Computed values

Sb2OS2, sheet by r2SCAN → lattice constant a 4.060 Å, lattice constant b 10.23 Å, mean distance to the nearest neighbour 2.274 Å, height between the outermost atoms 3.112 Å, shortest distance from S to its first shell of neighbours 2.417 Å, longest distance from S to its first shell of neighbours 2.723 Å
Si3C5, isolated sheet, +1.6% equibiaxial in-plane strain by PBE (remark: doubtful) → electron affinity 4.06 eV
TaBiSr2O6 [R-3], (0001)-plane biaxial strain: +1% by r2SCAN → computed band gap 2.69 eV
W3Mo [Fm-3m], with the lattice vectors of Nb3Mo by PBE → mean distance to the nearest neighbour 2.826 Å, mean distance from the W site to its 8 nearest neighbours 2.826 Å
YSc2In2N5 [R3m], +1.6% biaxial strain in the (0001) plane by LDA → electron effective mass 0.36 electron masses
NbTiCN [P3m1] by PBEsol → density of states within about 0.2 eV of the Fermi level 0.733 states/eV per atom, mean Fermi velocity 2.476 10⁵ m/s, Drude plasma energy (mean over directions) 3.789 eV, Drude plasma energy (in the basal plane) 4.102 eV, Drude plasma energy (along c) 3.070 eV, resistivity times mean free path, ρλ (mean over directions) 10.15 10⁻¹⁶ Ω m²
Nb3Ta2N5 [P-6m2] by SevenNet-l3i5 (machine-learned potential) → bulk modulus 337 GPa
Zr3HfO8 [C2/c] by HSE06@PBE → computed band gap 6.15 eV